Calculated properties

PET-OMAD-S (machine-learned potential) predicts that RbGaCuAs2 (P-4m2, #115) has a formation energy of -0.20 eV/atom. vdW-DF-C09 predicts that Ru5Ir (R32, #155) (remark: without LO-TO splitting) has a highest zone-center phonon frequency of 271 cm-1. PET-OMAD-S (machine-learned potential) gives rock-salt SnSb (+3% biaxial strain parallel to (001)) an energy relative to the unstrained cell of 19.23 meV/atom and a mean in-plane stress, positive in tension of 3.395 GPa. PBE gives BaPbZr2O6 (Pmm2, #25) (at 2.5 GPa) a lattice constant a of 4.194 Å, a lattice constant b of 8.378 Å, a lattice constant c of 4.225 Å, a density of 6.969 g/cm³, a mean distance to the nearest neighbour of 2.196 Å and a mean distance from the Ba site to its 8 nearest neighbours of 2.909 Å.